When the etch step *NbO + *Cl → NbOCl(g) (the Nb is an adatom, and takes Cl from the terrace) on Nb(110) with 4.9 Cl per nm² on its terrace (1.23 nm² cell) is calculated with RPBE//r2SCAN+rVV10 (remark: not checked against measurements; its electronic state is in doubt), the reaction energy (to the adsorbed products, before desorption) is -0.08 eV.

When the reaction O-H* + CoCp2 → O-Co(C5H5)* + CpH (CoCp2 = bis(cyclopentadienyl)cobalt) on O-terminated TiN(111) with 1 ML O on the sites of the next N layer and H on 1/3 of the O atoms (supercell area 0.93 nm², p_gas = 10 Pa) is calculated with transition-state theory on optB88-vdW//r2SCAN+rVV10 (remark: r2SCAN+rVV10 missed its lab check on sticking probabilities; from a constrained structure, not a true saddle; with estimated vibrations), the Arrhenius activation energy of the reaction from the adsorbed state (250 °C) is 1.00 eV, the log10 of the rate constant of the reaction from the adsorbed state in s⁻¹ (250 °C) is 3.9 and the log10 of the reaction probability per collision (250 °C) is -4.7.

We ran HSE on a vacancy of O next to interstitial H in beta-Ga2O3 (C2/m) (on the O site with 3 Ga neighbours at a mean 1.91 Å, net spin 1 μB at charge +2 and 0 μB at charge +1, in a metastable form at charge +2) (remark: one charge is never the lowest (negative U); the pair isn't bound at some charges; the host also self-traps holes; such energies were too low in their lab check) and found that its vertical photoionization energy (hole release from charge +2) is 1.48 eV.

When the fcc Ir/CsCl-type RuSi interface with (111)/(110) orientation (bottom → top, 13:7 surface cells, ε_max = 1%, close-packed rows ∥) is calculated with r²SCAN (remark: an idealized interface), the net Bader charge per area of the lower Ir is -4.0 e/nm² and the net Bader charge per area of the upper RuSi is 4.0 e/nm².

We ran ωB97M-V without VV10//ωB97X-D3(BJ) on gaseous TiCl2(NH3) (name: amminedichlorotitanium) (remark: not checked against measurements) and found that its mean static electronic polarizability is 11.4 Å³.

When the reaction Ru(tmm)(CO)3 → Ru(tmm)(CO)2* + CO (Ru(tmm)(CO)3 = tricarbonyl(trimethylenemethane)ruthenium) at a full inhibitor layer of bis(dimethylamino)dimethylsilane (bound by SiMe2(NMe2)2 + H* → SiC4H12N* + C2H7N; 1.4 per nm²), less one molecule per cell, on Cu native-oxide surrogate, Cu2O(100) with 5.6 bridging OH per square nanometer (supercell area 1.43 nm², p_gas = 10 Pa) is calculated with transition-state theory on r2SCAN+rVV10 (remark: not checked against measurements; with estimated vibrations), the Arrhenius activation energy of desorption of the gaseous product (250 °C) is 0.47 eV, the log10 of the prefactor of desorption of the gaseous product in s⁻¹ (250 °C) is 15.8 and the log10 of the rate constant of desorption of the gaseous product in s⁻¹ (250 °C) is 11.3.

When a single Mo adatom on Mo(110) with a 3:1 Mo:Pd mixed surface layer is calculated with GGA-PBEsol (remark: the same calculation in r2SCAN+rVV10 missed its lab check on metal adatoms; the added element's arrangement is assumed), the adsorption energy from the free atom (negative if bound) is -5.927 eV.

When substitutional O on the P site in zinc-blende aluminum phosphide (F-43m) (charge state +1, off-center O, free-carrier scattering neglected) is calculated with HSE06 (partly with r2SCAN force constants) + T-matrix and Boltzmann transport (remark: the same calculation in r2SCAN missed its lab check on dopants that give free carriers; the defect's scattering is probably a little low), the threshold defect concentration (lowering the lattice thermal conductivity at 300 K by 10%) is 6.8e+18 cm⁻³ and the threshold defect concentration (lowering the lattice thermal conductivity at 300 K by 50%) is 8.8e+19 cm⁻³.

We ran r2SCAN+rVV10 on the etch step (*O)3Si(CH3) + HF(g) + H2O(g) → (*O)2SiF(CH3) + *OH + H2O(g) (HF breaking the Si-O back bond, with H2O as the proton's relay) on α-cristobalite SiO2 cut along the (101) plane and hydroxylated to 4.9 Q³ Si–OH groups per nm² (1.63 nm² surface cell) (remark: not checked against measurements) and found that its co-adsorption energy of both molecules before reaction (negative if bound) is -1.42 eV, its reaction energy (from the separated reactants to the separated products) is 0.53 eV, its reaction energy (from the separated reactants to the separated products, at the best site found) is -0.48 eV and its reaction energy (from the separated reactants to the adsorbed products, before desorption) is 0.12 eV.

When an O atom (bonded to 3 In and 2 Zn at 2.08 to 2.43 Å) in amorphous InGaZnO4 cooled from the melt at 270 K/ps (quenched, defect-free, sample ID 7) is calculated with r2SCAN with semicore states (remark: such values missed their lab check; a learned potential made the glass), the quadrupole coupling C_Q of ¹⁷O is 1.76 MHz.

We ran RPBE//rev-vdW-DF2 on the reaction NH3* + Cl* → NH2* + HCl* on Si-terminated MnP-type RhSi(011) (axes b < a < c) (remark: not checked against measurements) and found that its reaction energy (each species adsorbed separately) is 1.27 eV.

When the aqueous cleavage of the Si-Si bond of SiH-Si at a corner of a ten-atom cage cut from silicon and capped with H, as on a (111) face (a cluster model of silicon) by F⁻ (extra explicit waters: 3, etchant: 1 M, mechanism: associative) is calculated with ωB97M-V/SMD//B3LYP-D4 (remark: this method missed its lab check), the Gibbs energy of the product complex relative to the separated reactants (25 °C) is -6.6 kJ/mol.

When Mo at an interstitial site in m-hafnium oxide (+3 charge state, S = 1/2, symmetry close to C1) is calculated with r2SCAN on HSE06 geometries, the net spin on all the Hf atoms is 0.06 electrons, the net spin on all the Mo atoms is 0.68 electrons and the net spin on all the O atoms is 0.26 electrons.

We ran GGA-PBEsol on P substituting for Si at the coincidence interface of B20 CoSi(001) with Ti-terminated TiN(111) (one solute atom per 1.15 nm², matched at 6:15 surface cells, rotated by 0°, TiN strained by 1.5% and -2.4%) (remark: not checked against measurements; an idealized interface, with no sites tried inside the TiN; the interface was relaxed in a higher electronic state) and found that its segregation energy from a substitutional site in bulk CoSi (negative if bound) (most stable site) is -0.87 eV.

When the reaction CH3C(C)O* → CH3CO* + C* on Ir(111) is calculated with harmonic transition-state theory on optB88-vdW//rev-vdW-DF2 (remark: the same calculation in rev-vdW-DF2 missed its lab check on barriers), the log10 of the forward rate constant in s⁻¹ (200 °C) is 4.3, the log10 of the forward rate constant in s⁻¹ (300 °C) is 5.6, the log10 of the forward rate constant in s⁻¹ (400 °C) is 6.5 and the log10 of the backward rate constant in s⁻¹ (300 °C, per site at unit coverages) is 5.2.

When BO* on W(110) is calculated with rev-vdW-DF2, the net Bader charge on the adsorbate is -0.96 e, the work function change on adsorption (one adsorbate per 1.14 nm²) is 0.09 eV and the highest harmonic wavenumber of the adsorbate is 1263 cm-1.